## O2Ru in P42/mnm
r²SCAN results
density ρ: 7.03 g/cm3
cohesive energy (E_coh): 5.19 eV atom⁻¹
density of states at the Fermi level: 0.38 per eV per atom
observed: density = 6.97 g/cm³ (rutile), cohesive energy = 5.02 eV per atom (heats of formation)

## AgRh5Zn6 in Immm
r²SCAN results
calculated bandgap energy: 0.0 eV